## Nb (Im-3m), dissolved Rh
PBEsol on r²SCAN geometries results
remark: the same calculation in r2SCAN missed its lab check
equilibrium activation energy for diffusion by the interstitial mechanism, relative to its most stable site: 3.73 eV

## V2N (divanadium nitride) (P-31m), dissolved Fe, Δμi ≤ 0 and vacancy E_f ≥ 0 as the only bounds on the rich limits, no limits from other compounds
RPBE on r²SCAN geometries results
remark: not checked against measurements
V-rich equilibrium activation enthalpy of interstitial diffusion, with its most stable site as the zero of energy: 3.39 eV
N-rich equilibrium activation enthalpy of interstitial diffusion, with its most stable site as the zero of energy: 4.66 eV

## Ni3Si (Pm-3m), dissolved Ta, rich limits set by the pure elements or spontaneous vacancies, ignoring other compounds
r²SCAN results
remark: not checked against measurements; a lower, disordered structure isn't counted; this route is in doubt
Ni-rich equilibrium activation enthalpy of interstitial diffusion, with its most stable site as the zero of energy: 7.28 eV
Si-rich equilibrium activation enthalpy of interstitial diffusion, with its most stable site as the zero of energy: 5.80 eV

## ZrC (Fm-3m), dissolved Sb, rich limits set by the pure elements or spontaneous vacancies, ignoring other compounds
PBEsol on r²SCAN geometries results
remark: not checked against measurements
Zr-rich equilibrium activation enthalpy of interstitial diffusion, with its most stable site as the zero of energy: 8.73 eV
C-rich equilibrium activation enthalpy of interstitial diffusion, with its most stable site as the zero of energy: 8.15 eV

## TiSi2 (titanium disilicide) (Cmcm), dissolved Pd, Δμi ≤ 0 and vacancy E_f ≥ 0 as the only bounds on the rich limits, no limits from other compounds
optB86b-vdW on r²SCAN geometries results
remark: not checked against measurements
Ti-rich equilibrium activation enthalpy of interstitial diffusion, with its most stable site as the zero of energy: 5.53 eV
Si-rich equilibrium activation enthalpy of interstitial diffusion, with its most stable site as the zero of energy: 4.68 eV

## ZrB2 (P6/mmm), dissolved Cd, rich limits set by the pure elements or spontaneous vacancies, ignoring other compounds
r²SCAN results
remark: not checked against measurements; may not be converged with the cell's size; this route is in doubt
Zr-rich equilibrium activation enthalpy of interstitial diffusion, with its most stable site as the zero of energy: 10.96 eV
B-rich equilibrium activation enthalpy of interstitial diffusion, with its most stable site as the zero of energy: 13.31 eV

## TaN (P-62m), dissolved Cu, rich limits set by the pure elements or spontaneous vacancies, ignoring other compounds
optB86b-vdW on r²SCAN geometries results
remark: not checked against measurements; may not be converged with the cell's size; this route is in doubt
Ta-rich equilibrium activation enthalpy of interstitial diffusion, with its most stable site as the zero of energy: 5.60 eV
N-rich equilibrium activation enthalpy of interstitial diffusion, with its most stable site as the zero of energy: 8.29 eV